Computed values

When a hydroxyl's O at interstitial H (charge -1; with two electrons trapped on metals) in amorphous indium gallium zinc oxide with an atomic ratio of In:Ga:Zn = 2:3:1 is calculated with LAK on r2SCAN geometries (remark: such values missed their lab check; a learned potential made the glass; some sites may ionize in a larger cell; some sites include a lasting rearrangement of the glass; most sites are probably less stable than at charge +1), the mean magnitude of the ¹⁷O quadrupolar coupling constant C_Q over 8 sites is 5.46 MHz, the minimum magnitude of the ¹⁷O quadrupolar coupling constant C_Q over 8 sites is 4.97 MHz, the ¹⁷O C_Q magnitude (max of 8 sites) is 6.69 MHz and the SD (1σ) of abs(C_Q) for ¹⁷O over 8 sites is 0.58 MHz. We ran RPBE on r2SCAN+rVV10 geometries on the short-circuited TaC(111)/wz-AlN(0001)/TaC(111) heterostructure with each electrode terminated by its Ta plane (8 cation planes thick, rock-salt TaC strained to fit the film, abrupt single-domain model) (remark: the same calculation in HSE06 missed its lab check) and found that its n-type SBH (polarization away from the interface) is 2.30 eV, its electron Schottky barrier height with polarization pointing toward the interface is 1.52 eV, its EF − EV at the interface that the polarisation points away from is 2.01 eV and its hole Schottky barrier height with polarization pointing toward the interface is 2.79 eV. When a (0001)-cut slab of B4 (wurtzite, P63mc) GaN with 4 cationic layers and vacuum on both sides (2×2 cell, with 1 × (N³⁻ added on the positive face and N³⁻ taken off on the negative face) per 35 Å² cell) is calculated with r2SCAN on r2SCAN+rVV10 geometries (remark: not checked against measurements; unsure, as the film's gap is nearly or fully closed in r2SCAN+rVV10; rough, as the bare film leaves this phase), the ΔE per added surface charge pair vs. the bare slab (ΔE < 0 is favorable) is 1.395 eV. We ran r2SCAN molecular dynamics on one impact of a neutral 25 eV H atom on clean monoclinic HfO2(-111) surface (incident along the normal, on a line that passes 0.80 Å from O 1.2 Å below the top and 1.59 Å from Hf 1.2 Å below the top, slab at 0 K) (remark: not checked against measurements; the slab is thin for this impact; one trajectory, not a mean) and found that its exit angle of the transmitted H (from the normal) is 48 degrees and its scattering angle of the transmitted H (from its incident direction) is 48 degrees. When the reaction WF6 → WF6* (between the inhibitors) at a full inhibitor layer of acetylacetone (enol) (bound by Hacac → C5H7O2* + ½ H2; 3.4 per nm²), less one molecule per cell, on clean TiN (100) facet (1.78 nm² cell, gas at 10 Pa) is calculated with transition-state theory on rev-vdW-DF2//r2SCAN+rVV10 (remark: not checked against measurements; from a constrained structure, not a true saddle; its electronic state is in doubt; the adsorbed precursor is ionized, so this holds only at about one per cell; the product can fall back, so it assumes a further step that takes 1 s; the top may be a constrained point on the way into the layer; with estimated vibrations), the log10(r_net / s⁻¹) per site at 250 °C, competing reactions neglected is 2.6, the log10(r_net / s⁻¹) per site at 400 °C, competing reactions neglected is -0.9 and the log10(r_net / s⁻¹) per site at 550 °C, competing reactions neglected is -3.0. When F on O's site in amorphous In-Zn oxide (In:Zn = 1:5) (at an O site originally bonded to Zn at 1.95 Å, Zn at 1.96 Å, Zn at 1.96 Å, Zn at 2.01 Å) is calculated with HISS (remark: a learned potential made the glass; not checked against measurements; one site in one model), the reaction energy ΔE for V_O (charge 0) + ½F2 → filled site (charge +1) with EF at the conduction band minimum (negative if favourable) is -4.67 eV and the reaction energy ΔE for V_O (charge +2) + ½F2 → filled site (charge +1) with EF at the conduction band minimum (negative if favourable) is -4.45 eV. We ran HSE06 on an O atom (bonded to 3 Al at 1.75 to 1.85 Å; 1.1 Å into the amorphous Al2O3 from the interface) in a stack of a-Al2O3 on (-201)-oriented β-Ga2O3 (remark: one small model of the interface; the glass has partly ordered) and found that its ground-state IAO charge of O is -0.88 e. We ran rev-vdW-DF2 on the reaction Ru(cymene)(tmm)(g) + 9 H2(g) + 3 NH3(g) → Ru(s) + 3 HCN(g) + 11 CH4(g) (cymene: p-cymene, tmm: trimethylenemethane) (remark: this method missed its lab check, putting depositions too far uphill) and found that its ΔE_elec of reaction is -4.74 eV, its free energy of reaction, ΔGr, at 200 °C and a partial pressure of 1 bar for each gas is -5.51 eV, its free energy of reaction, ΔGr, at 300 °C and a partial pressure of 1 bar for each gas is -5.84 eV and its free energy of reaction, ΔGr, at 400 °C and a partial pressure of 1 bar for each gas is -6.13 eV. When the gas-phase reaction SiF4(NMe3) → SiF4 + NMe3 is calculated with a collision-limit estimate on ωB97M-V//PBE0-D3(BJ) (remark: not checked against measurements), the log10 of an upper bound on the high-pressure rate constant in s⁻¹ at 200 °C is 12.7. When SiBr3CH3 adsorbed on Si/Ti-terminated C54-TiSi2(131) (axes a < b < c) is calculated with optB88-vdW//rev-vdW-DF2 (remark: the same calculation in rev-vdW-DF2 missed its lab check), the E_ads (negative if bound) is -1.25 eV and the formation energy with CH4(g), SiH4(g), HBr(g) and H2(g) as reference species is -3.57 eV. We ran PBEsol on H interstitial solute at the Sigma 3 (112) symmetric tilt grain boundary with [1-10] tilt axis in CsCl-type RuAl (one solute atom per 0.87 nm²) (remark: not checked against measurements) and found that its change in Griffith work of interfacial separation per solute atom (Rice-Wang, negative if embrittling), solute at the energetically preferred site on either fracture surface is -0.60 eV. When the vacancy–H complex (V_Si–H_i) in zinc-blende Si0.5Ge0.5 (F-43m, No. 216) (an ordered alloy, charge -1, spin 1, about C3v symmetry, nucleus: Si with 4 Ge at 2.40 to 2.41 Å, 6.19 Å from the atom with the most spin, mean of 6 alike) is calculated with r2SCAN on HSE06 geometries, the spin-up minus spin-down electron count in the atom's Voronoi cell is 0.018 electrons. We ran optB88-vdW//rev-vdW-DF2 on the reaction Ni(iPr-dad)2* + O* → Ni(CH3CH(CH3)NCHCHNC(CH3)CH3)(iPr-dad)* + OH* on Ni(111) (iPr-dad: 1,4-diisopropyl-1,4-diazabutadiene) (remark: the same calculation in rev-vdW-DF2 missed its lab check; a lower minimum lies just before the saddle) and found that its transition-state energy relative to the separately adsorbed reactants is 0.28 eV. When loss of Br⁺ from gas-phase TeO2Br2⁺ leaving neutral TeO2Br is calculated with ωB97M-V//ωB97X-D3(BJ) (remark: not checked against measurements), the dissociation energy at 0 K is 2.67 eV. We ran PBEsol on lutetium- and tantalum-doped TiO2 anatase (1 Lu and 1 Ta in place of titanium in 8 formula units) (lowest arrangement found, stress-free, space group P2, the ideal anatase cell's axes a ≤ b) (remark: not checked against measurements; functionals disagree on whether it's polar; the cell is polar, so this may be a frozen ferroelectric's response; includes local shifts around the defects) and found that its polarization P from ionic displacements and formal charges is 3.6 μC/cm2. We ran HSE06 on r2SCAN geometries on an O atom (bonded to 1 In and 2 Ga at 1.82 to 2.09 Å) (the higher in coupling of 2 such) in a-InGaZnO4 at a low density of 4.75 g/cm³ (defect-free, quenched sample 3) (remark: such values missed their lab check; a learned potential made the glass) and found that its ¹⁷O NMR quadrupolar coupling parameter C_Q is 5.52 MHz. We ran r²SCAN on the fcc Ir(111) / Rh2Si-terminated MnP-type RhSi(101) junction (listed from the bottom up, matched at 12:3 surface cells, strained by up to 1.8%, close-packed rows parallel) (remark: this method missed its lab check; an idealized interface) and found that its work of adhesion between the lower Ir and the upper RhSi is 3.67 J/m^2. We ran HSE06 (partly with r2SCAN force constants) + T-matrix and Boltzmann transport on Sb on Ga's site in alpha-Ga2O3 (R-3c) (charge +2, no free-carrier scattering, 1e20 defects/cm³) (remark: the same calculation in r2SCAN missed its lab check on dopants that give free carriers; the defect's scattering is probably a little low) and found that its κ_lat perpendicular to c at 300 K is 13.3 W/(m·K) and its c-axis lattice thermal conductivity κL at 300 K is 14.7 W/(m·K). When the reaction Si2H6* → 2 SiH3* on Ni/Si-terminated NiSi(111) precovered with 2.6 Si per nm² (1.16 nm² cell) is calculated with RPBE//rev-vdW-DF2 (remark: it binds differently on the clean surface), the transition-state destabilisation relative to the clean surface, both energies referenced to the gas (positive = less stable) is 0.29 eV. We ran r2SCAN + T-matrix and Boltzmann transport on Mo at a substitutional site in germanium (neutral, 2 unpaired electrons, 1e20 defects/cm³) (remark: this method missed its lab check; leaves out scattering by the defect's spin or reorientation) and found that its mean inverse phonon lifetime at 0.5 THz from defect-induced force-constant changes alone is 0.038 ns⁻¹, its mean inverse phonon lifetime at 1 THz from defect-induced force-constant changes alone is 0.70 ns⁻¹, its mean inverse phonon lifetime at 1.5 THz from defect-induced force-constant changes alone is 5.4 ns⁻¹, its mean inverse phonon lifetime at 2 THz from defect-induced force-constant changes alone is 62 ns⁻¹, its mean inverse phonon lifetime at 3 THz from defect-induced force-constant changes alone is 57 ns⁻¹ and its mean inverse phonon lifetime at 4 THz from defect-induced force-constant changes alone is 8.8 ns⁻¹. When a pseudomorphic Zn film on the bare ZrN(100) surface is calculated with r2SCAN+rVV10 (remark: this method missed its lab check on wetting), the differential formation energy per atom of monolayer 1, unstrained bulk metal reference (wetting if negative) is 0.44 eV, the formation energy per atom of monolayer 2 relative to the unstrained bulk metal is 0.07 eV, the formation energy per atom of monolayer 3 relative to the unstrained bulk metal is 0.18 eV, the change in surface energy on adding the first monolayer, relative to the bulk metal is 0.67 J/m^2 and the −E_ads per atom for the first monolayer, relative to free atoms (positive = bound) is 1.25 eV. We ran r2SCAN on r2SCAN+rVV10 geometries on one He atom in non-crystalline SiO2 with 1 mol of OH per 6 mol of Si (simulation cell Si36O75H6) (at one cell's lowest site, centred 3.04 Å from the nearest atom of the undisturbed glass, closest contact He to O 3.05 Å) (remark: not checked against measurements; the glass is a bond-switching model) and found that its solution energy E_sol (gas-phase reference, negative = bound) is 0.00 eV. We ran ωB97M-V//r2SCAN+rVV10 on the reaction O-H* + RuCpEt(CO)2 → O-Ru(C5H5)(CO)2* + C2H6 (RuCpEt(CO)2 = dicarbonyl(cyclopentadienyl)(ethyl)ruthenium) at a full inhibitor layer of bis(dimethylamino)dimethylsilane (bound by SiMe2(NMe2)2 + H* → SiC4H12N* + C2H7N; 0.7 per nm²) on methylated a-SiO2 (SiOCH model) with 2.8 Si-CH3 and 1.4 OH per nm² (1.45 nm² cell) (remark: not checked against measurements; one patch of a glass that a learned potential made; the separated products may be too high; the slab may have a lower form) and found that its reaction energy to the fully separated products, referenced to the separated reactants is -0.03 eV. We ran PBEsol on rescaled r2SCAN cells on amorphous W2N (without spin) (remark: not checked against measurements; a learned potential made the glass) and found that its density (ρ) is 16.25 g/cm3. When aqueous [Sr(H2O)9]²⁺ (tricapped trigonal prismatic, singlet) is calculated with B3LYP-D4/C-PCM with no outer waters, the O-H bond distance (most positive H) is 0.969 Å, the zero-point vibrational energy (ZPVE) is 547.8 kJ/mol, the harmonic wavenumber of the symmetric Sr–ligand stretch is 219 cm-1 and the number of atoms coordinated to Sr is 9. We ran r2SCAN+rVV10//rev-vdW-DF2 on MoBr4_ads on molybdenum (321) (remark: the same calculation in rev-vdW-DF2 missed its lab check on binding energies) and found that its free energy of adsorption with harmonic vibrational contributions at 200 °C and 10 Pa is -5.46 eV, its free energy of adsorption with harmonic vibrational contributions at 300 °C and 10 Pa is -5.18 eV and its free energy of adsorption with harmonic vibrational contributions at 400 °C and 10 Pa is -4.90 eV. We ran PBEsol on HSE06 geometries on Y on Si's site in β-Si3N4 (P63/m) (charge -2, spin 1/2, about Cs symmetry, nucleus: N with 2 Si at 1.62 to 1.65 Å and 1 Y at 2.11 Å, 2.11 Å from the atom with the most spin, mean of 2 alike) (remark: this charge is never the stable one; the sign means little, as η is near 1) and found that its e²Qq/h (¹⁴N) is -1.50 MHz. When Rh(211) surface under thermal ALD of Rh with [RhCl(CO)2]2 and Si2H6 supplied in turn (doses: 10 Pa for 2 s then 100 Pa for 10 s, with 5 s purges) is calculated with a mean-field microkinetic model on r2SCAN+rVV10//rev-vdW-DF2 (worse than guessing on published processes) (remark: this model missed its lab check; every site acts as a step edge in the model; the model has no sink for the precursor's carbon, so any that stays limits growth; some by-products' volatility is assumed; saturation is unsure, as dense layers rebuild the surface; the slab's lower magnetic state isn't used; unlimited, CVD-like growth from an endless supply of gas), the net Rh deposition per ALD cycle at 300 °C is 74 atoms/nm² and the net Rh deposition per ALD cycle at 400 °C is 810 atoms/nm². When Si–N bond cleavage in Si(CH3)2(NH2)-NHSiH3 (a cluster model of SiCN) by H3PO4 in aqueous solution (3 further explicit waters, etchant at 1 mol/L, associative path) is calculated with ωB97M-V/C-PCM//B3LYP-D4 (remark: this method missed its lab check), the ΔG of the reactant complex vs. separated reactants (25 °C) is -8.8 kJ/mol, the Gibbs energy of activation Δ‡G for TS1 measured from the isolated reactants (formation of the Si-O bond, 25 °C) is 20.1 kJ/mol, the relative free energy ΔG of the adduct IM1 at 25 °C (separated reactants taken as zero) is -9.8 kJ/mol, the G(TS2) − G(separated reactants) for H transfer at 25 °C is 11.4 kJ/mol, the ΔG(IM2) relative to isolated reactants (adduct, T = 25 °C) is -28.6 kJ/mol and the G_rel of the 3rd TS (Si-N bond-breaking step, T = 25 °C, zero at isolated reactants) is -16.5 kJ/mol. When F in place of O in a stack of (001) monoclinic HfO2 between (001) TaC electrodes (2.1 Å from the electrode's outer plane at interface 1, at a site bonded to 2 Hf + 1 Ta, 7.5×10¹³ per cm²) is calculated with r²SCAN (remark: one site in one model; only metastable here; not checked against measurements), the E_form (EF = electrode Fermi level, μ referenced to molecular F2 and O2) is 0.34 eV. When a Ga atom (bonded to 6 O; 3.60 Å from the defect) at interstitial H (charge -1; as H on metal; nearest metals Ga at 1.7 Å, In at 2.0 Å, Ga at 3.1 Å, Ga at 3.2 Å and Ga at 3.2 Å) in non-crystalline In-Ga oxide of metal composition In:Ga = 1:5 is calculated with r²SCAN (remark: such values missed their lab check; a learned potential made the glass; usually not the lowest form at this charge; includes a lasting rearrangement of the glass), the ⁷¹Ga C_Q is 11.3 MHz and the EFG asymmetry parameter η is 0.35. We ran HSE06-D3(BJ)//r2SCAN+rVV10 on the etch step (*Si)3Si(CH3) + HF(g) + HF(g) → (*Si)2SiF(CH3) + *SiH + HF(g) (HF breaking the Si-Si back bond, with a second HF as the proton's relay) on CH3-Si(111) (every atop Si site bearing one CH3) (1.15 nm² cell) (remark: its k-points omit Γ, so the gap may be too wide) and found that its theoretical electronic gap of the starting thin slab model, counting surface states is 1.81 eV, its highest occupied orbital energy of the initial slab on the absolute vacuum scale is -4.37 eV, its lowest unoccupied orbital energy of the initial slab on the absolute vacuum scale is -2.56 eV, its theoretical band gap Eg of the thin slab after reaction (surface states included, any gas-phase product removed) is 1.88 eV, its E_HOMO of the reacted slab (E_vac = 0, any gas product removed) is -4.52 eV and its lowest unoccupied energy level of the slab relative to vacuum after the reaction step and removal of any gaseous product is -2.63 eV.